Calculated properties

Crystal, Case, Method, Remark, Reaction energy from total electronic energies [eV], ΔG at 200 °C with each gas at 1 bar [eV], ΔG at 300 °C with each gas at 1 bar [eV], ΔG at 400 °C with each gas at 1 bar [eV]
reaction 1/2 Al(C2H5)3(g) + 1/2 [Cu(Me-amd)]2(g) → Cu(s) + 1/2 Al(Me-amd)(C2H5)2(g) + 1/2 HMe-amd(g) + 1/2 C2H4(g), "HMe-amd: N,N'-dimethylacetamidine, Me-amd: N,N'-dimethylacetamidinate", RPBE//rev-vdW-DF2, "this method missed its lab check, putting depositions too far uphill", -0.84, -1.27, -1.35, -1.44
reaction CoH(PF3)4(g) + 2 SiH3CH3(g) → CoSi2(s) + 4 PF3(g) + 5/2 H2(g) + 2 CH4(g), -, optB88-vdW//rev-vdW-DF2, "this method missed its lab check, putting depositions too far uphill", 0.09, -3.66, -4.38, -5.10
reaction Mo((CH3)3CN)2(N(CH3)2)2(g) + Si2H6(g) → MoSi2(s) + (CH3)3CNH2(g) + CH3C(CH2)CH3(g) + 2 CH3NCH2(g) + 7/2 H2(g) + 1/2 N2(g), -, optB88-vdW//rev-vdW-DF2, "this method missed its lab check, putting depositions too far uphill", 1.11, -3.11, -3.89, -4.67
HfF4(g) + 5 SiHCl3(g) = HfSi(s) + 4 SiCl3F(g) + H2(g) + 3 HCl(g), -, rev-vdW-DF2, "this method missed its lab check, putting depositions too far uphill", 2.12, 1.15, 0.96, 0.77
reaction TiBr4(g) + 3 SiH3CH3(g) → TiSi(s) + 2 SiBr2(g) + 3 H2(g) + 3 CH4(g), -, RPBE//rev-vdW-DF2, "this method missed its lab check, putting depositions too far uphill", 2.03, -0.23, -0.69, -1.15
the reaction TiCpCl3(g) + 7/2 SiH3N(CH3)2(g) → TiSi2(s) + 7/2 CH3NCH2(g) + 3/2 SiCl2(g) + 5/2 C2H2(g) + 7 H2(g), -, RPBE//rev-vdW-DF2, "this method missed its lab check, putting depositions too far uphill", 11.71, 4.13, 2.79, 1.43
reaction Ru(hfac)2(CO)2(g) + 6 NH3(g) → Ru(s) + 6 HCN(g) + 6 CO(g) + H2(g) + 12 HF(g), hfac: hexafluoroacetylacetonate, rev-vdW-DF2, "this method missed its lab check, putting depositions too far uphill", 12.69, -2.40, -5.20, -8.00